Computed values

Within strained cells' levels (r2SCAN, without spin-orbit coupling), Zn₂Si₂SbP₃ (C2, #5) is found to have a deformation potential constant for holes of 1.9 eV.
Within strained cells' levels (r2SCAN, without spin-orbit coupling), Cu₂GaAlTe₄ (I4̄, #82) is found to have a deformation potential constant for holes of 1.8 eV.